When beryllium orthosilicate (I-42d, #122) is calculated with G₀W₀@r2SCAN, before the exciton, the calculated fundamental gap from G0W0 without electron–hole interaction is 9.60 eV.

We ran G₀W₀@r2SCAN, before the exciton on magnesium silicofluoride (R-3, #148) and found that its calculated fundamental gap from G0W0 without electron–hole interaction is 13.75 eV.